Calculated properties

hafnium oxide (Pca2₁), Sc substitutional on Hf paired with a Mg substitutional on Hf (Sc_Hf–Mg_Hf), charge 0, spin 1/2, about C1 symmetry, nucleus: Hf with 7 O at 2.07 to 2.23 Å, 2.12 Å from the atom with the most spin / PBEsol on HSE06 geometries (remark: a lower, rearranged state exists; the electron may be partly the host's own; the isotropic part lacks core polarization) / isotropic component of the ¹⁷⁷Hf hyperfine tensor: -14.5 MHz / ¹⁷⁷Hf dipolar HFC A_dip (A∥ = A_iso + 2A_dip): -0.45 MHz
HfZrO4 (Pc), F on O's site next to Sc on Hf's site, polar orthorhombic phase, Hf and Zr in alternate (001) planes, charge +1, spin 1/2, on the O site with 2 Hf and 1 Zr at a mean 2.11 Å, about C1 symmetry, nucleus: Hf with 7 O at 2.02 to 2.26 Å, 3.18 Å from the atom with the most spin / DD-PBE0 on HSE06 geometries (remark: a lower, rearranged state exists; the isotropic part lacks core polarization) / isotropic component of the ¹⁷⁷Hf hyperfine tensor: -1.77 MHz / ¹⁷⁷Hf dipolar HFC A_dip (A∥ = A_iso + 2A_dip): 0.25 MHz